Computed values

At the DFT (PBE) level, Mg5Hg3 in P63/mcm shows a formation energy per atom of -0.22 eV/atom. In the lab, it shows a formation enthalpy of -217 kJ/mol for Mg5Hg3 (298 K, Knudsen effusion mass spectrometry).
At the r2SCAN meta-GGA level, Cr4MnGaSi2 in I4/mcm, tetragonal shows a formation energy per atom of -0.16 eV/atom.
According to HSE06 hybrid DFT, Na2CdSe2 in C2/m has a formation energy per atom of -1.03 eV/atom.
At the r2SCAN meta-GGA level, NaZn2InS4 in P-3m1, trigonal shows a formation energy per atom of -1.02 eV/atom.
According to r2SCAN meta-GGA, NpNiB4 in I4/mmm has a formation energy per atom of -0.56 eV/atom.
According to r2SCAN meta-GGA, LaMo2Si2C in P4/mmm, tetragonal has a formation energy per atom of -0.51 eV/atom.
At the r²SCAN+rVV10 level, BaLu2Te4 in C2/m, monoclinic shows a formation energy per atom of -1.70 eV/atom.
According to r2SCAN meta-GGA, CsPbBi in C2/c, monoclinic has a formation energy per atom of -0.33 eV/atom.
At the DFT (PBE) level, CuAuI4 in C2/c shows a formation energy per atom of -0.12 eV/atom.
At the r2SCAN meta-GGA level, Ba2LaNbO6 in C2/m, monoclinic shows a formation energy per atom of -3.31 eV/atom.
According to HSE06+D3, tetragonal LaBiOS2 has a formation energy per atom of -1.92 eV/atom.
According to HSE06 hybrid DFT, Ga3PSe3 in Cm, monoclinic has a formation energy per atom of -0.61 eV/atom.
At the r2SCAN meta-GGA level, MnIr3Ga2 in P4/mmm, tetragonal shows a formation energy per atom of -0.47 eV/atom.
At the r²SCAN+rVV10 level, K2PdBrF3 in Pmc2_1, orthorhombic shows a formation energy per atom of -2.13 eV/atom.
According to r²SCAN+U, Cs3NiCl5 in I4/mcm, tetragonal has a formation energy per atom of -1.81 eV/atom.
At the r²SCAN+U level, monoclinic FePO4 in P2_1/c, monoclinic shows a formation energy per atom of -2.19 eV/atom. Experimentally, FePO4 (phase not stated) has a formation enthalpy of -1297 kJ/mol, or -2.24 eV/atom.